{"compound": "OH-terminated amorphous SiO2 (4.1 OH/nm²)", "system": "reaction O-H* + (O)2GaEt* → (O)3Ga* + C2H6 (later ligand exchange; following O-H* + GaEt3 → O-GaEt2* + C2H6 and then O-H* + O-GaEt2* → (O)2GaEt* + C2H6; the grafted Ga is bonded to two O of the surface), slab model with a 1.45 nm² lateral cell", "method": "transition-state theory on rev-vdW-DF2//r2SCAN+rVV10", "remark": "r2SCAN+rVV10 missed its lab check on barriers; may be largely strain; one patch of a glass that a learned potential made", "log10 of the rate constant of crossing the barrier in s⁻¹ (100 °C)": -11.0, "log10 of the rate constant of crossing the barrier in s⁻¹ (200 °C)": -6.1, "log10 of the rate constant of crossing the barrier in s⁻¹ (300 °C)": -2.8, "log10 of the rate constant of crossing the barrier in s⁻¹ (400 °C)": -0.6}